First-principles data

r2SCAN predicts that Ga on Si's site next to Sc on Si's site in 4H-SiC (space group P63mc) (in its lowest form at each charge) (remark: not checked against measurements) has a V_rel (q = -1, E_F = VBM) of 13.4 Å3, a V_rel (q = -1, E_F = CBM) of 13.0 Å3, a change in formation energy per unit tensile biaxial strain in the (001) plane for charge state -1 with the Fermi level at the valence band maximum of -383 meV/%, a minimum ∂E_form/∂ε over orientations, uniaxial tension along [100] with lateral relaxation, charge state -1, Fermi level at E_v of -161 meV/% and a max ∂E_form/∂ε for [100] uniaxial stress, tension positive, maximum taken over orientations, charge state q = -1, ε_F = VBM of -149 meV/%.

HSE06 gives substitutional oxygen on the nitrogen site neighboring substitutional beryllium on the boron site in c-boron nitride (lowest-energy structure taken separately for each charge) (remark: not checked against measurements) a V_rel (q = 0) of 2.3 Å3, a slope of the defect formation energy versus biaxial strain in the (001) plane (tensile positive) for charge state 0 of -89 meV/%, a strain derivative of the defect formation energy for uniaxial stress along [110] (tensile strain positive), charge state 0, minimum over defect orientations of -50 meV/% and a strain derivative of the defect formation energy for uniaxial stress along [110] (tensile strain positive), charge state 0, maximum over defect orientations of -40 meV/%.

HSE06 predicts that an interstitial fluorine atom neighboring a vacancy in germanium (lowest-energy structure taken separately for each charge) has a V_rel (q = +1, E_F = VBM) of -2.0 Å3, a V_rel (q = +1, E_F = CBM) of 6.2 Å3, a lower bound over defect orientations of the formation energy change per unit tensile biaxial strain in the (001) plane, charge +1, Fermi level at VBM of -34 meV/%, a max. slope of formation energy vs. (001) biaxial tensile strain across orientational variants of the defect, q = +1, E_F = VBM of 103 meV/%, a minimum ∂E_form/∂ε over orientations, uniaxial tension along [110] with lateral relaxation, charge state +1, Fermi level at E_v of -44 meV/% and a max ∂E_form/∂ε for [110] uniaxial stress, tension positive, maximum taken over orientations, charge state q = +1, ε_F = VBM of 99 meV/%.

HSE06 predicts that Al on Zn's site next to a vacancy of Zn in zinc-blende ZnSe (space group F-43m) (in its lowest form at each charge) (remark: not checked against measurements) has a V_rel (q = -1, E_F = VBM) of -11.9 Å3, a V_rel (q = -1, E_F = CBM) of -23.5 Å3, a lower bound over defect orientations of the formation energy change per unit tensile biaxial strain in the (001) plane, charge -1, Fermi level at VBM of 33 meV/%, a max. slope of formation energy vs. (001) biaxial tensile strain across orientational variants of the defect, q = -1, E_F = VBM of 42 meV/%, a minimum ∂E_form/∂ε over orientations, uniaxial tension along [110] with lateral relaxation, charge state -1, Fermi level at E_v of 13 meV/% and a max ∂E_form/∂ε for [110] uniaxial stress, tension positive, maximum taken over orientations, charge state q = -1, ε_F = VBM of 21 meV/%.

r2SCAN predicts that I trapped at a vacancy of Al in Ni2Al3 (space group P-3m1) (the lowest of the inequivalent Al sites, I next to 5 Ni and 6 Al) (remark: rough, from a coarse k-mesh) has a defect relaxation volume of 10.2 Å3.

DD-r2SCAN gives Cl on O's site next to Sc on Zr's site in monoclinic ZrO2 (space group P21/c) (in its lowest form at each charge) (remark: not checked against measurements) a V_rel (q = +2, E_F = VBM) of 5.1 Å3, a V_rel (q = +2, E_F = CBM) of 5.8 Å3, a change in formation energy per unit tensile biaxial strain in the (001) plane for charge state +2 with the Fermi level at the valence band maximum of -114 meV/% and a strain coefficient of the formation energy for uniaxial stress along [100], tension positive, charge state q = +2, E_F = VBM of 3 meV/%.

DD-r2SCAN predicts that substitutional manganese on the boron site in cubic boron arsenide (lowest-energy structure taken separately for each charge) (remark: not checked against measurements) has a V_rel (q = +1, E_F = VBM) of 16.2 Å3, a V_rel (q = +1, E_F = CBM) of 15.2 Å3, a lower bound over defect orientations of the formation energy change per unit tensile biaxial strain in the (001) plane, charge +1, Fermi level at VBM of -271 meV/%, a max. slope of formation energy vs. (001) biaxial tensile strain across orientational variants of the defect, q = +1, E_F = VBM of -203 meV/%, a minimum ∂E_form/∂ε over orientations, uniaxial tension along [110] with lateral relaxation, charge state +1, Fermi level at E_v of -187 meV/% and a max ∂E_form/∂ε for [110] uniaxial stress, tension positive, maximum taken over orientations, charge state q = +1, ε_F = VBM of -80 meV/%.

r2SCAN gives Au on Zn's site in wurtzite ZnO (space group P63mc) (in its lowest form at each charge) (remark: not checked against measurements) a V_rel (q = -1, E_F = VBM) of 8.0 Å3, a V_rel (q = -1, E_F = CBM) of 6.3 Å3, a change in formation energy per unit tensile biaxial strain in the (001) plane for charge state -1 with the Fermi level at the valence band maximum of -85 meV/%, a minimum ∂E_form/∂ε over orientations, uniaxial tension along [100] with lateral relaxation, charge state -1, Fermi level at E_v of -32 meV/% and a max ∂E_form/∂ε for [100] uniaxial stress, tension positive, maximum taken over orientations, charge state q = -1, ε_F = VBM of -18 meV/%.

DD-r2SCAN predicts that substitutional calcium on the gallium site neighboring substitutional beryllium on the gallium site in gallium nitride (lowest-energy structure taken separately for each charge) (remark: the pair may not be bound; not checked against measurements) has a V_rel (q = -2, E_F = VBM) of 5.1 Å3, a V_rel (q = -2, E_F = CBM) of -7.0 Å3, a change in formation energy per unit tensile biaxial strain in the (001) plane for charge state -2 with the Fermi level at the valence band maximum of -99 meV/%, a minimum ∂E_form/∂ε over orientations, uniaxial tension along [100] with lateral relaxation, charge state -2, Fermi level at E_v of -39 meV/% and a max ∂E_form/∂ε for [100] uniaxial stress, tension positive, maximum taken over orientations, charge state q = -2, ε_F = VBM of -21 meV/%.

r2SCAN gives migration of the oxygen interstitial in trigonal diniobium nitride (space group P-31m) (at the highest-energy saddle point for 3D diffusion, O coordinated by 4 Nb and 3 N) (remark: rough, from a coarse k-mesh) a defect relaxation volume of 7.7 Å3.

DD-r2SCAN predicts that substitutional platinum neighboring substitutional indium in silicon (lowest-energy structure taken separately for each charge) has a V_rel (q = 0) of 10.1 Å3, a lowest (most negative or least positive) strain derivative of the formation energy among defect orientations, (001) biaxial tension, q = 0 of -120 meV/%, a maximum dE_f/dε over defect orientations for biaxial tensile strain in the (001) plane, charge state 0 of -59 meV/%, a strain derivative of the defect formation energy for uniaxial stress along [110] (tensile strain positive), charge state 0, minimum over defect orientations of -111 meV/% and a strain derivative of the defect formation energy for uniaxial stress along [110] (tensile strain positive), charge state 0, maximum over defect orientations of -2 meV/%.

HSEsol predicts that substitutional silicon on the aluminum site neighboring substitutional magnesium on the aluminum site in theta-alumina (lowest-energy structure taken separately for each charge) (remark: not checked against measurements) has a V_rel (q = +1, E_F = VBM) of 3.9 Å3 and a V_rel (q = +1, E_F = CBM) of 11.0 Å3.

DD-r2SCAN gives substitutional tungsten on the hafnium site neighboring substitutional scandium on the hafnium site in HZO (space group Pc) (ordered phase of the alloy, minimum-energy defect configuration at each q) (remark: not checked against measurements) a V_rel (q = -1, E_F = VBM) of -1.5 Å3 and a V_rel (q = -1, E_F = CBM) of -3.6 Å3.

HSE06 gives N on O's site next to Si on Al's site in rhombohedral LaAlO3 (space group R-3c) (in its lowest form at each charge) (remark: rough, as the host's stress is far from linear; not checked against measurements) a V_rel (q = +1, E_F = VBM) of -2.4 Å3 and a V_rel (q = +1, E_F = CBM) of -3.8 Å3.

DD-r2SCAN gives substitutional zirconium in diamond (carbon) (lowest-energy structure taken separately for each charge) a V_rel (q = -1, E_F = VBM) of 16.6 Å3, a V_rel (q = -1, E_F = CBM) of 15.7 Å3, a lower bound over defect orientations of the formation energy change per unit tensile biaxial strain in the (001) plane, charge -1, Fermi level at VBM of -908 meV/%, a max. slope of formation energy vs. (001) biaxial tensile strain across orientational variants of the defect, q = -1, E_F = VBM of -783 meV/%, a minimum ∂E_form/∂ε over orientations, uniaxial tension along [110] with lateral relaxation, charge state -1, Fermi level at E_v of -449 meV/% and a max ∂E_form/∂ε for [110] uniaxial stress, tension positive, maximum taken over orientations, charge state q = -1, ε_F = VBM of -388 meV/%.

DD-r2SCAN gives a beryllium-site vacancy neighboring substitutional fluorine on the oxygen site in wurtzite beryllium oxide (lowest-energy structure taken separately for each charge) (remark: not checked against measurements) a V_rel (q = -1, E_F = VBM) of 3.3 Å3, a V_rel (q = -1, E_F = CBM) of -4.8 Å3, a change in formation energy per unit tensile biaxial strain in the (001) plane for charge state -1 with the Fermi level at the valence band maximum of -142 meV/%, a minimum ∂E_form/∂ε over orientations, uniaxial tension along [100] with lateral relaxation, charge state -1, Fermi level at E_v of -58 meV/% and a max ∂E_form/∂ε for [100] uniaxial stress, tension positive, maximum taken over orientations, charge state q = -1, ε_F = VBM of -51 meV/%.

r2SCAN predicts that an interstitial zinc atom in α-calcium fluoride (at the energy minimum of the migration path) (remark: a rival form or path lies close; an unsure charge correction; not checked against measurements) has a V_rel (q = +2, E_F = VBM) of 16.0 Å3 and a V_rel (q = +2, E_F = CBM) of 37.5 Å3.

r2SCAN gives substitutional lithium on the gallium site neighboring substitutional calcium on the gallium site in monoclinic gallium oxide (lowest-energy structure taken separately for each charge) (remark: not checked against measurements) a V_rel (q = -2, E_F = VBM) of 12.6 Å3 and a V_rel (q = -2, E_F = CBM) of -1.8 Å3.

r2SCAN predicts that migration of the sulfur interstitial in hexagonal pentatitanium trisilicide (space group P6_3/mcm) (highest-lying saddle-point configuration for sulfur migration in the [001] direction, 3-fold coordinated by titanium) (remark: rough, from a coarse k-mesh) has a defect relaxation volume of 16.2 Å3.

r2SCAN predicts that an interstitial beryllium atom in cubic scandium oxide (at the energy minimum of the migration path) (remark: not checked against measurements) has a V_rel (q = +2, E_F = VBM) of 8.4 Å3 and a V_rel (q = +2, E_F = CBM) of 11.0 Å3.

DD-r2SCAN gives Se on As's site next to a vacancy of Ga in zinc-blende GaAs (space group F-43m) (in its lowest form at each charge) a V_rel (q = -2, E_F = VBM) of -12.1 Å3, a V_rel (q = -2, E_F = CBM) of -48.6 Å3, a change in formation energy per unit tensile biaxial strain in the (001) plane for charge state -2 with the Fermi level at the valence band maximum of 65 meV/%, a minimum ∂E_form/∂ε over orientations, uniaxial tension along [110] with lateral relaxation, charge state -2, Fermi level at E_v of 30 meV/% and a max ∂E_form/∂ε for [110] uniaxial stress, tension positive, maximum taken over orientations, charge state q = -2, ε_F = VBM of 33 meV/%.

r2SCAN predicts that one excess P atom in orthorhombic titanium disilicide (space group Fddd) (on the Si sublattice, displacing the host Si, axes ordered a < b < c) (remark: a host atom left its site as it relaxed; probably only metastable against splitting into two defects) has a relaxation volume in a 192-site supercell of 16.6 Å3, a nearest defect atom–Si distance of 2.20 Å and a Bader charge of the P defect atom of -1.45 e.

r2SCAN gives substitutional niobium on the tin site neighboring substitutional gallium on the tin site in rutile tin dioxide (space group P4_2/mnm) (lowest-energy structure taken separately for each charge) (remark: not checked against measurements) a V_rel (q = 0) of -6.6 Å3, a slope of the defect formation energy versus biaxial strain in the (001) plane (tensile positive) for charge state 0 of 70 meV/% and a ∂E_form/∂ε for [100] uniaxial loading with free lateral relaxation, tensile strain positive, charge 0 of 14 meV/%.

PBEsol gives an interstitial ruthenium atom in anatase titanium dioxide (at the energy minimum of the migration path) (remark: a rival form or path lies close; not checked against measurements) a V_rel (q = +4, E_F = VBM) of 16.5 Å3 and a V_rel (q = +4, E_F = CBM) of 11.7 Å3.